With DFT (PBEsol), we obtain for a neutral Y vacancy (20-fold site) in Y3Fe8Ni in R-3m (36-atom cell, from the pure elements) a defect formation enthalpy ΔHf of 4.5 eV.